Computed values

Compound  Symmetry  System  measured  Functional  Result
MoNbSSe3  P3m1, no. 156  +1.5% biaxial strain in the (0001) plane  -  PBE+D3(BJ)  lattice constant a 3.372 Å; lattice constant c 12.35 Å; density 6.249 g/cm³; mean distance to the nearest neighbour 2.528 Å; shortest distance from S to its first shell of neighbours 2.465 Å; longest distance from S to its first shell of neighbours 2.465 Å
NiO8Ta2Zr  P2, no. 3  -  -  PBE+U  lattice constant a 4.813 Å; lattice constant b 5.765 Å; lattice constant c 5.138 Å; β of the conventional cell 91.20 °
ordered Hf0.5Ti0.5O2  Pmn21, no. 31  +2.25% biaxial strain in the (001) plane  unstrained Hf0.5Ti0.5O2 (Pbcn): density 7.21 g/cm³  PBEsol  lattice constant a 3.970 Å; lattice constant b 6.348 Å; lattice constant c 8.894 Å; density 4.303 g/cm³; mean distance to the nearest neighbour 1.887 Å; shortest distance from Ti to its first shell of neighbours 1.792 Å
IrPtReV  Pmm2, no. 25  -1.5% biaxial strain in the (001) plane  -  PBE  lattice constant a 2.684 Å; lattice constant b 4.330 Å; lattice constant c 4.862 Å; density 18.35 g/cm³; mean distance to the nearest neighbour 2.668 Å; shortest distance from Pt to its first shell of neighbours 2.673 Å
AlNiRu2  P2/m, no. 10  at 5 GPa  -  PBEsol  lattice constant a 4.468 Å; lattice constant b 2.689 Å; lattice constant c 4.373 Å; density 9.529 g/cm³; mean distance to the nearest neighbour 2.567 Å; mean distance from the Al site to its 12 nearest neighbours 2.609 Å
tetragonal NbRu  -  at 20 GPa  NbRu (β' martensite, tetragonal, P4/mmm) at ambient pressure: a = 3.11 Å (intermediate-temperature phase)  PBEsol  lattice constant a 2.961 Å; lattice constant c 3.288 Å; density 11.17 g/cm³; mean distance to the nearest neighbour 2.662 Å; shortest distance from Ru to its first shell of neighbours 2.662 Å; longest distance from Ru to its first shell of neighbours 3.288 Å
AgAl2SbSn2  P-6m2, no. 187  at 1.5 GPa  -  PBE  lattice constant a 4.943 Å; lattice constant c 6.372 Å; density 6.415 g/cm³; mean distance to the nearest neighbour 2.898 Å; shortest distance from Sb to its first shell of neighbours 2.854 Å; longest distance from Sb to its first shell of neighbours 3.318 Å
CoPd3Se2Te2  P3m1, no. 156  -1.2% biaxial strain in the (0001) plane  -  PBE  lattice constant a 3.929 Å; lattice constant c 11.51 Å; density 8.541 g/cm³; mean distance to the nearest neighbour 2.643 Å; shortest distance from Se to its first shell of neighbours 2.522 Å; longest distance from Se to its first shell of neighbours 2.786 Å
ordered Ge0.8125Si0.1875  Cm, no. 8  -0.5% uniaxial strain along [010]  -  PBE  lattice constant a 26.46 Å; lattice constant b 4.021 Å; lattice constant c 6.991 Å; density 4.609 g/cm³; mean distance to the nearest neighbour 2.457 Å; shortest distance from Si to its first shell of neighbours 2.432 Å
Se4SnZr  -  free-standing 2D crystal  -  PBE  lattice constant a 3.792 Å; lattice constant b 6.770 Å; mean distance to the nearest neighbour 2.713 Å; height between the outermost atoms 3.201 Å
Sc2Se4Sn  -  free-standing 2D crystal  -  rev-vdW-DF2  lattice constant a 3.859 Å; mean distance to the nearest neighbour 2.678 Å; height between the outermost atoms 10.88 Å
Cd3GeIn2O8  Cm, no. 8  +1.5% biaxial strain in the (001) plane  -  PBE  lattice constant a 18.60 Å; lattice constant b 3.452 Å; lattice constant c 6.225 Å; density 6.428 g/cm³; mean distance to the nearest neighbour 2.068 Å; shortest distance from O to its first shell of neighbours 1.784 Å
γ-brass Ag5Zn8  -  -3% uniaxial strain along [111]  unstrained Ag5Zn8 (gamma-brass type, I-43m): a = 9.327 Å  PBEsol  lattice constant a 9.201 Å; density 9.070 g/cm³; mean distance to the nearest neighbour 2.604 Å; shortest distance from Zn to its first shell of neighbours 2.542 Å; longest distance from Zn to its first shell of neighbours 2.946 Å; mean transverse strain 1.049 %
ordered Hf0.5Ti0.5C  R-3m, no. 166  -2.25% biaxial strain in the (0001) plane  -  r2SCAN  lattice constant a 3.110 Å; lattice constant c 15.70 Å; density 9.486 g/cm³; mean distance to the nearest neighbour 2.203 Å; shortest distance from Hf to its first shell of neighbours 2.259 Å; longest distance from Hf to its first shell of neighbours 2.259 Å
AlFe  Pm-3m, no. 221  -  a = 2.9 Å (CsCl type), density 5.6 g/cm³  PBEsol  lattice constant a 2.845 Å; density 5.972 g/cm³; mean distance to the nearest neighbour 2.464 Å; shortest distance from Al to its first shell of neighbours 2.464 Å; longest distance from Al to its first shell of neighbours 2.464 Å
ordered Mg0.125Cd0.125Zn0.75O  Cm, no. 8  -  -  PBEsol  lattice constant a 10.54 Å; lattice constant b 6.554 Å; lattice constant c 7.735 Å; density 5.558 g/cm³; mean distance to the nearest neighbour 1.977 Å; β of the conventional cell 132.7 °
Cl6K2Mo  Fm-3m, no. 225  +1.5% biaxial strain in the (111) plane  unstrained Cl6K2Mo (K2PtCl6 type, Fm-3m): a = 9.85 Å  PBEsol  lattice constant a 9.754 Å; density 2.770 g/cm³; mean distance to the nearest neighbour 2.599 Å; shortest distance from Mo to its first shell of neighbours 2.366 Å; longest distance from Mo to its first shell of neighbours 2.366 Å; strain normal to the (111) plane -0.962 %
CoCu2Se4Sn  Fmm2, no. 42  -  CoCu2Se4Sn (tetragonal, I-42m): density 5.6699 g/cm³ (calculated from X-ray cell)  LDA  lattice constant a 7.848 Å; lattice constant b 7.861 Å; lattice constant c 10.90 Å; density 6.129 g/cm³; mean distance to the nearest neighbour 2.329 Å; shortest distance from Cu to its first shell of neighbours 2.352 Å
ordered Hf0.5Zr0.5SiO4  I-4m2, no. 119  -  -  PBEsol  lattice constant a 6.584 Å; lattice constant c 5.962 Å; density 5.832 g/cm³; mean distance to the nearest neighbour 1.709 Å; shortest distance from Hf to its first shell of neighbours 2.111 Å; longest distance from Hf to its first shell of neighbours 2.247 Å
ordered In0.4Ga0.6Sb  Imm2, no. 44  -3.6% uniaxial strain along [100]  -  r2SCAN  lattice constant a 4.296 Å; lattice constant b 22.36 Å; lattice constant c 6.389 Å; density 5.667 g/cm³; mean distance to the nearest neighbour 2.679 Å; shortest distance from Ga to its first shell of neighbours 2.651 Å
Pb2Pd2Yb  I4/mmm, no. 139  at 3 GPa  -  PBEsol  lattice constant a 4.861 Å; lattice constant c 9.866 Å; density 11.40 g/cm³; mean distance to the nearest neighbour 2.810 Å; shortest distance from Pb to its first shell of neighbours 2.647 Å; longest distance from Pb to its first shell of neighbours 2.838 Å
CoNiSi4  P4/mmm  +1% uniaxial strain along [001]  -  PBE  lattice constant a 3.791 Å; lattice constant c 5.439 Å; density 4.886 g/cm³; mean distance to the nearest neighbour 2.323 Å; shortest distance from Si to its first shell of neighbours 2.318 Å; longest distance from Si to its first shell of neighbours 2.769 Å
ClMgPV  P4/mmm, no. 123  -1.5% biaxial strain in the (001) plane  -  PBE  lattice constant a 3.669 Å; lattice constant c 5.135 Å; density 3.403 g/cm³; mean distance to the nearest neighbour 2.567 Å; shortest distance from Cl to its first shell of neighbours 2.567 Å; longest distance from Cl to its first shell of neighbours 2.595 Å
CSi3  P3m1, no. 156  at 3 GPa  -  PBEsol  lattice constant a 3.315 Å; lattice constant c 17.74 Å; density 2.841 g/cm³; mean distance to the nearest neighbour 2.003 Å; shortest distance from Si to its first shell of neighbours 1.891 Å; longest distance from Si to its first shell of neighbours 2.326 Å
O4ScTa  P-4m2, no. 115  at 4.5 GPa  -  PBEsol  lattice constant a 3.465 Å; lattice constant c 5.078 Å; density 7.896 g/cm³; mean distance to the nearest neighbour 2.011 Å; shortest distance from Ta to its first shell of neighbours 1.978 Å; longest distance from Ta to its first shell of neighbours 1.978 Å
Ge3La2Ni4Zn3  P6/mmm, no. 191  -2.4% biaxial strain in the (0001) plane  -  PBEsol  lattice constant a 5.154 Å; lattice constant c 8.115 Å; density 8.242 g/cm³; mean distance to the nearest neighbour 2.588 Å; shortest distance from Zn to its first shell of neighbours 2.530 Å; longest distance from Zn to its first shell of neighbours 2.577 Å
wurtzite ClCu  P63mc, no. 186  -1% uniaxial strain along [1-100]  unstrained ClCu (P63mc): a = 3.91, c = 6.42 Å (high-temperature form, above 412 C); unstrained ClCu (nantokite, F-43m): density 4.14 g/cm³ (measured specific gravity)  PBE  lattice constant a 3.807 Å; lattice constant c 6.355 Å; density 4.091 g/cm³; mean distance to the nearest neighbour 2.337 Å; shortest distance from Cu to its first shell of neighbours 2.337 Å; longest distance from Cu to its first shell of neighbours 2.365 Å
ordered Mg0.5Zn0.5O  P3m1, no. 156  at 2.5 GPa  -  PBE  lattice constant a 3.258 Å; lattice constant c 10.46 Å; density 4.201 g/cm³; mean distance to the nearest neighbour 1.982 Å; shortest distance from O to its first shell of neighbours 1.971 Å; longest distance from O to its first shell of neighbours 1.999 Å
Mo2Se8TaW  Pmm2, no. 25  +1.5% biaxial strain in the (010) plane  -  r2SCAN+D3(BJ)  lattice constant a 3.392 Å; lattice constant b 12.85 Å; lattice constant c 5.877 Å; density 7.706 g/cm³; mean distance to the nearest neighbour 2.548 Å; shortest distance from W to its first shell of neighbours 2.542 Å
TaMoSe4  P-3m1  -0.75% biaxial strain in the (0001) plane  -  PBE+D3(BJ)  lattice constant a 3.329 Å; lattice constant c 25.39 Å; density 8.082 g/cm³; mean distance to the nearest neighbour 2.557 Å; shortest distance from Se to its first shell of neighbours 2.537 Å; longest distance from Se to its first shell of neighbours 2.577 Å
ordered Hf0.75Zr0.25S1.5Se0.5  Cm, no. 8  +1.2% biaxial strain in the (100) plane  -  PBE+D3(BJ)  lattice constant a 24.13 Å; lattice constant b 3.683 Å; lattice constant c 6.361 Å; density 5.947 g/cm³; mean distance to the nearest neighbour 2.568 Å; shortest distance from Hf to its first shell of neighbours 2.543 Å
ZrTiS4  P-3m1  -  -  PBE+D3(BJ)  lattice constant a 3.509 Å; lattice constant c 11.22 Å; density 3.709 g/cm³; mean distance to the nearest neighbour 2.488 Å; shortest distance from S to its first shell of neighbours 2.443 Å; longest distance from S to its first shell of neighbours 2.532 Å